| compound | symmetry | system | method | remark | result |
|---|---|---|---|---|---|
| Cs2TeBr6 | I4/mmm | - | B3PW91 | - | calculated E_g (direct) 3.413 eV |
| trigonal LaPtAsO6 | P312 | - | GGA-PBEsol | - | harmonic mean of the directional hole effective masses 2.396 m0; Hill-averaged shear modulus G_H 56.65 GPa; polycrystalline Young's modulus (Hill) 152.2 GPa; elastic constant C11 273.8 GPa; elastic constant C12 158.1 GPa |
| rhombohedral Zr2FeZn3 | R-3m | - | MACE-MPA-0 (machine-learned potential) | - | B_0 108 GPa |
| tetragonal Rb2Mg2PBi | P4mm | - | r²SCAN | - | lowest zone-center optical phonon frequency (negative if imaginary) 59.58 cm-1; direction-averaged lattice contribution to the thermal conductivity at room temperature 2.251 W/m·K; in-plane (⊥ c) lattice thermal conductivity at room temperature 2.948 W/m·K; κ_L along the c axis at room temperature 0.857 W/m·K; average lattice thermal conductivity of the isotopically pure crystal at room temperature 2.273 W/m·K |
| tetragonal MnNiCu2 | I-4m2 | - | r²SCAN | - | net spin moment 1.09 μB per atom |
| RbIn2ClBr2 | I4/mmm | on the lattice of KIn2ClBr2 | r²SCAN | without LO-TO splitting | ω_max(Γ) 130 cm-1 |
| orthorhombic MnAlF5 | Immm | +0.8% isotropic strain within the (100) plane | r²SCAN+rVV10 | - | net spin moment 0.71 μB per atom |
| rhombohedral Sr2AuP | R3m | - | BLYP | - | ΔH_f -1.11 eV atom⁻¹ |